Calculations on trigonal potassium mercury zinc fluoride (K₃HgZn₂F₉) (P3̄m1, trigonal) with DFT-r2SCAN yield a distance between the nearest zinc and fluorine atoms of 2.00 angstrom, a distance between the nearest mercury and fluorine atoms of 2.26 angstrom and a distance between the nearest potassium and fluorine atoms of 2.91 angstrom.
Calculations on cubic ZrNbZn₄ intermetallic (F4̄3m, cubic) with DFT-r2SCAN yield a N(EF) of 0.48 per eV per atom.
Calculations on triclinic Ca₃Cu₆P₈O₃₂ (P1, triclinic) with DFT-r2SCAN yield a distance between the nearest phosphorus and oxygen atoms of 1.48 angstrom, a distance between the nearest copper and oxygen atoms of 1.79 angstrom and a distance between the nearest calcium and oxygen atoms of 2.22 angstrom.
With r2SCAN shifted to the HSE06 gap, we obtain for cubic terbium oxide (Tb₂O₃) (Ia3̄, cubic) an energy at which direct absorption first reaches 10 per micrometre of 6.29 eV, a direct-transition absorption coefficient α(589 nm) of 0.00 per μm and a η_max of an ideal 0.5 μm thick solar cell (direct transitions only) of 0.0 %.
With r2SCAN+rVV10, we obtain for K2Mg2SeS2 (C2/m) a formation energy from the elements of -1.51 eV per atom.
With DFT-r2SCAN, we obtain for rhombohedral SmOF (R3̄m, rhombohedral) an electric field gradient Vzz at O of -0.41 ×10²¹ V/m², an O quadrupolar asymmetry parameter ηQ of 0.00, a magnitude of CQ(O) of 0.251 MHz, a highest-frequency O NQR line of 0.075 MHz, an electric field gradient Vzz at F of 0.86 ×10²¹ V/m² and a F quadrupolar asymmetry parameter ηQ of 0.00.
With DFT-r2SCAN, we obtain for tetragonal barium yttrium boride (Ba₃YB₂₄) (P4/mmm, tetragonal) an average Bader charge of Ba of 1.41 e, an average Bader charge of Y of 1.99 e and an average Bader charge of B of -0.26 e.
Calculations on orthorhombic sodium copper oxide (NaCu₃O₂) (Ibam, orthorhombic) with r2SCAN shifted to the HSE06 gap yield an index of refraction along a at a wavelength of 589 nm of 2.45, a RI at 589 nm (along b) of 2.51 and a n (E ∥ c, λ = 589 nm) of 2.70.
Calculations on tetragonal rubidium plutonium bromide (RbPu₂Br₅) (I4/mcm, tetragonal) with r2SCAN+rVV10 yield a magnetization M of 1.50 μB per atom.
With DFT-r2SCAN, we obtain for cubic Y₄NiAl intermetallic (F4̄3m, cubic) a volume of 25.2 Å³ per atom.
Calculations on rhombohedral sodium bismuth gallium bromide (Na₂BiGaBr₆) (R3, rhombohedral) with r2SCAN+rVV10 yield a formation energy from the elements of -1.13 eV per atom.
With DFT-r2SCAN, we obtain for rhombohedral manganese nickel platinum antimonide (Mn₂NiPtSb₂) (R3m, rhombohedral) (remark: metallic, and in good metals electrons carry most of the heat) a B/G ratio of 2.63, a compressional wave velocity of 4.35 km/s, a transverse acoustic velocity of 2.19 km/s, a mean sound speed of 2.45 km/s, a θD of 276 K and a minimum lattice thermal conductivity κ_min of 0.69 W/m-K.
With DFT-r2SCAN, we obtain for orthorhombic Fe₂LaPN (Cmcm, orthorhombic) an elastic stiffness C44 of 79.5 GPa, an elastic stiffness C55 of 92.4 GPa and an elastic stiffness C66 of 91.0 GPa.
With DFT-HSE06, we obtain for tetragonal Mn₂PuGdAs₂O₂ (P4mm, tetragonal) a calculated minimum vertical gap between the valence and conduction bands of 1.36 eV.
With DFT-r2SCAN, we obtain for cubic TiTaMoCo intermetallic (F4̄3m, cubic) a magnetization M of 0.00 μB per atom.
Calculations on FrCmTe2 (R-3m) with r2SCAN+rVV10 yield a Cm spin moment magnitude (with SOC) of 6.69 μ_B.